Simulation summary

With rSCAN, we obtain for L21 AuAgZn2 a formation energy per atom of -0.2 eV atom⁻¹.